Computed values

## tetragonal Ba1 O6 Pb1 Sn1 Zr1 (P4mm), external pressure of 5 GPa
DFT (PBEsol) results
electron effective mass m*: 0.45 m_e

## hexagonal Cd1 La2 P2 Te1 (P-6m2)
optB88-vdW results
electron effective mass m*: 0.61 m_e

## cubic Br3 Rb1 Sn1 (Pm-3m), (111)-plane biaxial strain: +1%
DFT (PBE) results
electron effective mass m*: 0.13 m_e

## monoclinic Hf1 O4 Zr1 (Pc)
WC results
electron effective mass m*: 1.91 m_e

## tetragonal O2 Ti1 (P4_2/nmc), keeping the HfO2 lattice
DFT (PBEsol) results
electron effective mass m*: 0.68 m_e
experimental value: unstrained O2 Ti1 (anatase, I41/amd): electron mass = 1 m_e (single crystal)

## monoclinic Ge1 N4 Si2 (P2_1/m), +1.2% [100]/[010] shear strain
r2SCAN meta-GGA results
electron effective mass m*: 0.42 m_e

## zinc-blende CdS (F-43m), +3% biaxial strain in the (111) plane
TPSS results
electron effective mass m*: 0.13 m_e
experimental value: unstrained CdS (phase not stated): electron mass = 0.21 m_e (averaged effective mass)

## tetragonal O5 Sb1 Ta1 (I4mm), external pressure of 2 GPa
r2SCAN meta-GGA results
remark: doubtful
electron effective mass m*: 1.07 m_e

## rhombohedral N8 Si3 Zr3 (R3)
DFT (PBEsol) results
electron effective mass m*: 1.13 m_e

## hexagonal Hf2 O6 Pb1 Sr1 (P-6m2), keeping the PbSrPt2O6 lattice
DFT (PBEsol) results
remark: doubtful
electron effective mass m*: 0.44 m_e

## monoclinic Hf2 N2 O1 (C2/c), (001) biaxial strain, ε∥ = -3%, ε⊥ = 0
DFT (PBEsol) results
electron effective mass m*: 0.61 m_e

## monoclinic Al2 N6 Sc3 Y1 (C2), (001) biaxial strain, ε∥ = +2%, ε⊥ = 0
r2SCAN meta-GGA results
electron effective mass m*: 0.36 m_e

## monoclinic Ge1 N4 Si1 Sn1 (Cm), (001)-plane biaxial strain: -1%
DFT (PBEsol) results
electron effective mass m*: 0.30 m_e

## monoclinic Ge1 N2 O1 Si1 (Cm), uniaxial [100] strain of -2%
DFT (PBE) results
electron effective mass m*: 0.45 m_e

## rhombohedral Al2 Mg1 S2 Se2 (R-3m), (0001) biaxial strain, ε∥ = -2.4%, ε⊥ = 0
SCAN results
electron effective mass m*: 0.42 m_e

## rhombohedral Br1 In2 P1 (R3m)
PBE+D3(BJ) results
electron effective mass m*: 0.19 m_e